Calculated properties

•Si≡C3 defect near the SiO2/4H-SiC(11-20) interface, 0.8 Å into the 4H-SiC from interface 2, total charge +1, reaction: Si-H + H in a bond of the channel → bare Si + H2; HSE06 (remark: one path at one site in one model; an end point may not be fully relaxed; a higher saddle may be missing; more than one step, with one saddle converged; the path dips below its start; this method missed its lab check); forward activation energy 0.87 eV
a Si dangling bond (backed by two Si and one O) near the interface of SiO2 on Si(001) under 1.5% biaxial tension, 0.7 Å into the Si from interface 2, total charge 0, reaction: Si• + H2 → Si-H + H; RPBE (remark: one path at one site in one model; the released atom ends up bonded, not free; the same calculation in HSE06 missed its lab check); forward activation energy 0.40 eV; back-reaction barrier, Eb,rev 0.46 eV; energy of reaction (final minus initial state) -0.06 eV
V_O defect in the interface region of a-Al2O3 on a-In3GaZn2O8, 0.4 Å into the amorphous In3GaZn2O8 from interface 1, total charge +1, reaction: H in the O vacancy → the vacancy + H on a nearby anion; HISS (remark: one path at one site in one model; not checked against measurements); forward activation energy 1.91 eV; back-reaction barrier, Eb,rev 1.79 eV; energy of reaction (final minus initial state) 0.11 eV
regular Si-O bond near the a-SiO2/a-InGaZnO4 interface, 0.4 Å into the amorphous InGaZnO4 from interface 1, total charge 0, reaction: Si-O + H2S → Si-SH + H-O; r2SCAN+rVV10 (remark: one path at one site in one model; not checked against measurements); forward activation energy 3.63 eV; back-reaction barrier, Eb,rev 2.21 eV; energy of reaction (final minus initial state) 1.42 eV
a Si dangling bond (backed by two O and one Si) near the interface of SiO2 on Si0.75Ge0.25(110) strained to Si, 1.4 Å into the amorphous SiO2 from interface 1, total charge 0, reaction: Si-H + HF → Si-F + H2; HSE06 (remark: one path at one site in one model; not checked against measurements); forward activation energy 1.55 eV
a Si dangling bond (backed by two Si and one O) near the interface of HfO2/SiO2 on Si(001), 0.6 Å into the Si from interface 1, the upper (001) face of Si against SiO2, total charge 0, reaction: Si• + H2O → Si-OH + H; RPBE (remark: one path at one site in one model; the released atom ends up bonded, not free; an end point may not be fully relaxed; not checked against measurements); forward activation energy 1.97 eV; back-reaction barrier, Eb,rev 0.59 eV; energy of reaction (final minus initial state) 1.39 eV
V_O near the Al2O3/Si(001) interface, 0.2 Å into the amorphous Al2O3 from interface 1, the upper (001) face of Si against Al2O3, total charge 0, reaction: among the atoms of the O vacancy + H2, a step that breaks Si-Si, Al-O, O-Al, O-Al and H-H and forms Si-H, Si-H, Si-H and Al-H; r2SCAN (remark: one path at one site in one model; a more direct path may be much lower; not checked against measurements); forward activation energy 1.73 eV; back-reaction barrier, Eb,rev 1.20 eV
V_O defect in the interface region of a-HfO2 on a-InGa3Zn2O8, 0.7 Å into the amorphous InGa3Zn2O8 from interface 2, total charge +2, reaction: H in the O vacancy + H on a nearby anion → the vacancy + H2; r2SCAN (remark: one path at one site in one model; the reactants have a lower arrangement; the start differs between HSE06 and r2SCAN; not checked against measurements); forward activation energy 0.37 eV; energy of reaction (final minus initial state) 0.18 eV
regular Ge-O bond near the interface of GeO2 on Ge(001), 1.4 Å into the amorphous GeO2 from interface 1, total charge 0, reaction: Ge-O + HF → Ge-F + H-O; HSE06 (remark: one path at one site in one model; may include a change elsewhere in the stack; the reactants have a lower arrangement; not checked against measurements); forward activation energy 0.59 eV; energy of reaction (final minus initial state) -0.04 eV
N vacancy near the interface of Si3N4 on polar Al0.25Ga0.75N surfaces, 1.5 Å into the amorphous Si3N4 from interface 1, the metal face, (0001), of Al0.25Ga0.75N against Si3N4, total charge +2, reaction: H in the N vacancy → the vacancy + H on a nearby anion; HISS (remark: one path at one site in one model; not checked against measurements); forward activation energy 1.66 eV; back-reaction barrier, Eb,rev 2.61 eV; energy of reaction (final minus initial state) -0.95 eV
Si2N2O on Si(001), Si dangling bond (backed by three Si, a centre of the Pb family) near the interface, 0.8 Å into the Si from interface 1, total charge 0, reaction: Si• + HF → Si-F + H; r2SCAN (remark: one path at one site in one model; the released atom ends up bonded, not free; an end point may not be fully relaxed; the path dips below its start; not checked against measurements); forward activation energy 0.82 eV; energy of reaction (final minus initial state) -1.01 eV
an O vacancy near the interface of HfO2/SiO2 on Si0.75Ge0.25(001) strained to Si, 0.7 Å into the amorphous SiO2 from interface 1, the upper (001) face of Si0.75Ge0.25 against SiO2, total charge +1, reaction: among the atoms of Si-H-Si, a step that breaks Si-H and forms Si-Si and O-H; HSE06 (remark: one path at one site in one model; a more direct path may be much lower; not checked against measurements); forward activation energy 2.31 eV
V_O defect in the interface region of a-Al2O3 on a-InGa3Zn2O8, 4.9 Å into the amorphous InGa3Zn2O8 from interface 1, total charge +1, reaction: H in the O vacancy → the vacancy + H on a nearby anion; r2SCAN (remark: one path at one site in one model; not checked against measurements); forward activation energy 0.73 eV; back-reaction barrier, Eb,rev 0.73 eV; energy of reaction (final minus initial state) -0.01 eV
V_O defect in the interface region of a-Al2O3 on a-InGaZnO4, 2.5 Å into the amorphous InGaZnO4 from interface 2, total charge +2, reaction: H in the O vacancy + H on a nearby anion → the vacancy + H2; HISS (remark: one path at one site in one model; an end point may not be fully relaxed; the reactants have a lower arrangement; not checked against measurements); forward activation energy 1.11 eV; energy of reaction (final minus initial state) 0.46 eV
nitrogen vacancy near the Al2O3/GaN(0001) interface, 4.1 Å into the GaN from interface 1, the Ga face, (0001), of GaN against Al2O3, total charge +1, reaction: the N vacancy + H2 → 2 H on its cations; HISS (remark: one path at one site in one model; the H2 is bound to the site; not checked against measurements); forward activation energy 0.11 eV; back-reaction barrier, Eb,rev 2.19 eV; energy of reaction (final minus initial state) -2.07 eV
V_O defect in the interface region of a-HfO2 on a-InGaZn4O7, 5.4 Å into the amorphous HfO2 from interface 1, total charge +1, reaction: H in the O vacancy → the vacancy + H on a nearby anion; HISS (remark: one path at one site in one model; not checked against measurements); forward activation energy 2.34 eV; back-reaction barrier, Eb,rev 0.57 eV; energy of reaction (final minus initial state) 1.78 eV
oxygen vacancy (V_O) close to the interface of ZnO(11-20) with amorphous Al2O3, 1.7 Å into the amorphous Al2O3 from interface 1, total charge +1, reaction: H in the O vacancy → the vacancy + H on a nearby anion; r2SCAN (remark: one path at one site in one model; not checked against measurements); forward activation energy 2.21 eV; back-reaction barrier, Eb,rev 0.20 eV; energy of reaction (final minus initial state) 2.01 eV
regular O atom near the interface of an amorphous Al2O3 film on a bixbyite In2O3(001) surface, 3.0 Å into the amorphous Al2O3 from interface 1, total charge +1, reaction: O-H → H on another O, sought towards the channel's middle; HISS (remark: one path at one site in one model; not checked against measurements); forward activation energy 0.25 eV; back-reaction barrier, Eb,rev 0.72 eV; energy of reaction (final minus initial state) -0.47 eV
dangling bond on an N atom bonded to two Si, near the Si4O5N2–Si(001) interface, 4.6 Å into the amorphous Si4O5N2 from interface 2, total charge 0, reaction: N-H + H′2 → N-H′ + HH′; r2SCAN (remark: one path at one site in one model; the reactants have a lower arrangement; not checked against measurements); forward activation energy 3.07 eV; energy of reaction (final minus initial state) 0.00 eV
V_O defect in the interface region of a-Al2O3 on a-InGaZn4O7, 0.7 Å into the amorphous Al2O3 from interface 1, total charge +2, reaction: H in the O vacancy + H on a nearby anion → the vacancy + H2; HSE06 (remark: one path at one site in one model; the H2 is bound to the site; the reactants have a lower arrangement; not checked against measurements); forward activation energy 0.02 eV; energy of reaction (final minus initial state) -0.56 eV
near-interface V_O at the 4H-SiC(0001)/Al2O3 interface, 0.8 Å into the amorphous Al2O3 from interface 1, the Si face, (0001), of 4H-SiC against Al2O3, total charge 0, reaction: the O vacancy + H2 → 2 H on its cations; r2SCAN+rVV10 (remark: one path at one site in one model; not checked against measurements); forward activation energy 1.02 eV; back-reaction barrier, Eb,rev 1.38 eV; energy of reaction (final minus initial state) -0.36 eV
V_O defect in the interface region of a-HfO2 on a-In3GaZn2O8, 2.8 Å into the amorphous In3GaZn2O8 from interface 2, total charge 0, reaction: the O vacancy + H2 → 2 H on its cations; r2SCAN (remark: one path at one site in one model; not checked against measurements); forward activation energy 0.64 eV; back-reaction barrier, Eb,rev 1.16 eV; energy of reaction (final minus initial state) -0.53 eV
N vacancy near the interface of Si3N4 on polar GaN surfaces, 1.2 Å into the amorphous Si3N4 from interface 1, the Ga face, (0001), of GaN against Si3N4, total charge +1, reaction: the N vacancy + H2 → 2 H on its cations; r2SCAN (remark: one path at one site in one model; not checked against measurements); forward activation energy 0.54 eV; back-reaction barrier, Eb,rev 2.34 eV; energy of reaction (final minus initial state) -1.80 eV
V_O defect in the interface region of a-HfO2 on a-SiO2, 2.7 Å into the amorphous HfO2 from interface 1, total charge +2, reaction: H in the O vacancy + H on a nearby anion → the vacancy + H2; r2SCAN (remark: one path at one site in one model; not checked against measurements); forward activation energy 1.14 eV; back-reaction barrier, Eb,rev 0.24 eV; energy of reaction (final minus initial state) 0.90 eV
O vacancy near the interface of amorphous SiO2 on rutile SnO2(101), 0.3 Å into the rutile SnO2 from interface 1, total charge +1, reaction: H in the O vacancy → the vacancy + H on a nearby anion; HISS (remark: one path at one site in one model; not checked against measurements); forward activation energy 1.06 eV; back-reaction barrier, Eb,rev 0.03 eV; energy of reaction (final minus initial state) 1.02 eV
In DB (neighbors: 2 As, 1 O) near the HfO2/InAs(001) interface (In-terminated InAs), 0.3 Å into the InAs from interface 1, the upper cation-terminated (001) face of InAs against HfO2, total charge 0, reaction: In• + H2 → In-H + H; HISS (remark: one path at one site in one model; the released atom ends up bonded, not free; not checked against measurements); forward activation energy 1.48 eV; back-reaction barrier, Eb,rev 0.36 eV; energy of reaction (final minus initial state) 1.12 eV
As dangling bond, one As, one Ga and one In backbond, near the Al2O3/In0.5Ga0.5As(001) interface with As-terminated In0.5Ga0.5As, 1.3 Å into the In0.5Ga0.5As from interface 1, the upper As-terminated (001) face of In0.5Ga0.5As against Al2O3, total charge 0, reaction: As• + H2 → As-H + H; LC-ωPBE (remark: one path at one site in one model; the dangling bond's spin starts on another atom; the released atom ends up bonded, not free; the reactants have a lower arrangement; not checked against measurements); forward activation energy 1.32 eV
Ge dangling bond back-bonded to three Ge atoms near the Al2O3/Ge(001) interface, 0.7 Å into the Ge from interface 1, the upper (001) face of Ge against Al2O3, total charge 0, reaction: Ge• + H2O → Ge-OH + H; HISS (remark: one path at one site in one model; the released atom ends up bonded, not free; the start is hardly a minimum; not checked against measurements); forward activation energy 0.02 eV; energy of reaction (final minus initial state) -0.78 eV
an As dangling bond (backed by two Ga) near the interface of Al2O3 on As-terminated GaAs(001), 0.7 Å into the GaAs from interface 1, the upper As-terminated (001) face of GaAs against Al2O3, total charge 0, reaction: among the atoms of As• + H2O, a step that breaks O-H and forms As-H and Al-O; LC-ωPBE (remark: one path at one site in one model; a more direct path may be much lower; the reactants have a lower arrangement; not checked against measurements); forward activation energy 0.35 eV
dangling bond on an N atom bonded to two Si, near the Si3N4–Si(001) interface, 1.6 Å into the amorphous Si3N4 from interface 1, total charge 0, reaction: N-H → bare N + H on a nearby anion; HISS (remark: one path at one site in one model; not checked against measurements); forward activation energy 1.67 eV; back-reaction barrier, Eb,rev 0.43 eV; energy of reaction (final minus initial state) 1.24 eV
V_O defect in the interface region of a-HfO2 on a-InGaZnO4, 0.1 Å into the amorphous InGaZnO4 from interface 2, total charge +2, reaction: H in the O vacancy + H on a nearby anion → the vacancy + H2; HSE06 (remark: one path at one site in one model; the reactants have a lower arrangement; not checked against measurements); forward activation energy 0.73 eV; energy of reaction (final minus initial state) 0.60 eV
an N dangling bond (backed by three Ga) near the interface of Al2O3 on Al0.25Ga0.75N(0001), 1.0 Å into the Al0.25Ga0.75N from interface 2, the N face, (000-1), of Al0.25Ga0.75N against Al2O3, total charge 0, reaction: N-H + H′2 → N-H′ + HH′; RPBE (remark: one path at one site in one model; not checked against measurements); forward activation energy 1.87 eV; back-reaction barrier, Eb,rev 1.87 eV; energy of reaction (final minus initial state) 0.00 eV